DFT results

1. YB4 (P4/mbm), vanadium on the Y site, 1 in every 8 substituted: DFT (r2SCAN) (remark: doubtful: it includes the strain energy of another functional's geometry) substitution energy 4.47 eV
2. ScSbSeTe2 (C2/m), two-dimensional crystal, 2L: r2SCAN+D3(BJ)+SOC calculated smallest direct gap 1.080 eV
3. NaRuBi2O6(001) surface (P21/c), film 8.0 angstroms in thickness: HISS (remark: not the ground state; doubtful: this k-mesh is coarse for a metal) ionization potential 5.73 eV
4. RbLiWO4 (I-4), (100) surface, 5.8 Å film: DFT (r2SCAN) surface energy 0.29 J/m2
5. ScMnPt2 (I4/mmm), (100) surface, 6.1 Å film: DFT (r2SCAN) mean distance to the nearest neighbour 2.711 Å, distance between the film's outermost nuclei 4.635 Å, shortest distance between two atoms 2.650 Å
6. chalcopyrite CdSnSb2: DFT (r2SCAN) volume 35.0 Å³/atom
7. Zr2VCo3 (P63/mmc): SevenNet-l3i5 (machine-learned potential) volume 14.4 Å³/atom
8. ordered V2Ge0.5Si0.5N(11-20) surface (P-6m2), film 7.3 angstroms in thickness: hybrid DFT (HSE06) work function 4.12 eV
9. Hf2ZrNi3Ga3 (Amm2): PET-OMat-S (machine-learned potential) volume 15.6 Å³/atom
10. ordered Sc2AgZn0.25Cd0.75 (Fmm2): PET-OMat-S (machine-learned potential) shear modulus (Hill average) 31.08 GPa, Young's modulus (Hill average) 81.51 GPa, highest zone-centre vibration of the computed cell 215.5 cm⁻¹, energy of mixing from Sc2AgZn and Sc2AgCd in the Pmma structure 6.313 meV/atom, Poisson's ratio (Hill average) 0.311, longitudinal speed of sound in a polycrystal 4.373 km/s
11. Ag2HgGeSe2Te2 (C2), Cu on the Hg site (CuHg), 1 in every 4 substituted: DFT (r2SCAN) calculated gap between filled and empty levels 0.000 eV
12. MnHgSe2 (R-3m): DFT (r2SCAN) magnetic moment 0.75 μB/atom
13. Ag4Fe2Sn2Se7S (Pm): DFT-PBEsol (remark: not the ground state) magnetic moment 0.49 μB/atom
14. RhCu4Zn5(110) surface (P4/mmm), film 4.2 angstroms in thickness: rev-vdW-DF2 (remark: doubtful: it includes the strain energy of another functional's geometry) surface energy 1.33 J/m2
15. BiTeS(001) surface (C2/m), film 11.3 angstroms in thickness: hybrid DFT (HSE06) electron affinity 3.68 eV
16. GaAl3P2As2 (Cmm2), neutral P vacancy, 32-atom cell: DFT (r2SCAN) mean outward shift of the defect site's first shell of neighbours -0.162 Å, largest shift of a host atom 0.225 Å
17. V4MoIr5 (P4/mmm), (101) surface, 5.4 Å film: DFT-PBEsol density of states within about 0.2 eV of the Fermi level 1.194 states/eV per atom
18. CuSbSe (P213), Mn on the Sb site (MnSb), 1 in every 8 substituted: DFT (r2SCAN) substitution energy -0.31 eV
19. PdTeO3 (P21/m): r2SCAN+rVV10 lattice constant a 3.885 Å, lattice constant b 6.245 Å, lattice constant c 6.397 Å, density 6.190 g/cm³, mean distance to the nearest neighbour 1.929 Å, β of the conventional cell 102.9 °
20. CdSiPAs (I212121): DFT (LDA) (remark: doubtful: it includes the strain energy of another functional's geometry) formation energy -0.14 eV/atom
21. Ba2SrMg3O6 (C2): hybrid DFT (HSE06) formation energy -2.64 eV/atom
22. Y2Pt3Cu (P63/mmc), (10-10) surface, 4.7 Å film: DFT-PBEsol density of states within about 0.2 eV of the Fermi level 0.709 states/eV per atom
23. Sc4CoCu3(110) surface (P4/mmm), film 4.5 angstroms in thickness: hybrid DFT (HSE06) magnetic moment 0.00 μB/atom
24. LaAu2GaSn(100) surface (P4/nmm), film 4.5 angstroms in thickness: optB88-vdW density of states within about 0.2 eV of the Fermi level 0.705 states/eV per atom
25. Ge5Sn2C (Cmm2): DFT-PBEsol density of states within about 0.4 eV of the Fermi level 0.189 states/eV per atom
26. BaMg3(0001) surface (P63/mmc), film 10.7 angstroms in thickness: hybrid DFT (HSE06) density of states within about 0.2 eV of the Fermi level 0.760 states/eV per atom
27. SnPt2Se6 (P-31m): optB88-vdW hole mass (harmonic mean over directions) 0.347 m_e
28. BaMg2Zn2Ge2(11-20) surface (R-3m), film 6.7 angstroms in thickness: DFT (r2SCAN) mean distance to the nearest neighbour 2.745 Å, distance between the film's outermost nuclei 4.848 Å, shortest distance between two atoms 2.553 Å
29. ScBiO3(100) surface (Pnma), film 8.8 angstroms in thickness: DFT-PBEsol ionization potential 5.56 eV
30. PdNiCu4, slab model of the (110) surface, with a thickness of about 9 Å: DFT (r2SCAN) density of states within about 0.2 eV of the Fermi level 0.473 states/eV per atom
31. ordered Ta0.5Nb2.5VC2 (Pm), neutral missing vanadium atom (Va_V) (site 1 of 2), 24-atom simulation cell: r2SCAN+D3(BJ) density of states within about 0.4 eV of the Fermi level 0.493 states/eV per atom
32. ScCo2C (P6222), neutral Co vacancy, 36-atom cell: GAM density of states within about 0.4 eV of the Fermi level 0.794 states/eV per atom